Calculated properties

* SnS-type Sn2SSe monolayer, SnS side up and SnSe side down, nonpolar reference, at the polar phase's lattice: DFT-LDA (remark: not checked against measurements) total energy minus that of the polar form 11.48 meV per 4-atom cell
* SnS-type Janus monolayer SnGeTe2 having Ge–Te atoms on the top face and Sn–Te atoms on the bottom face, nonpolar reference, at the polar phase's lattice: r2SCAN+rVV10 (remark: not checked against measurements) total energy minus that of the polar form 129.24 meV per 4-atom cell
* an SnS-type monolayer of SnGeSSe (Ge and Se above, Sn and S below), in a form with no polar shift, on its own relaxed lattice: DFT (PBEsol) (remark: not checked against measurements) total energy minus that of the polar form 12.68 meV per 4-atom cell
* monolayer of GeS isostructural with SnS, at -2% strain along the armchair axis with the other axis held, in a form that is relaxed from a start with the two planes slid opposite ways, and the metals close together between the chalcogens, on the polar form's lattice: r2SCAN+rVV10 (remark: not checked against measurements) total energy minus that of the polar form 43.37 meV per 4-atom cell
* an SnS-type monolayer of Sn2STe (Sn and S above, Sn and Te below), in a form with the polar displacement along the diagonal, on its own relaxed lattice: DFT (PBEsol) (remark: not checked against measurements) total energy minus that of the polar form 20.47 meV per 4-atom cell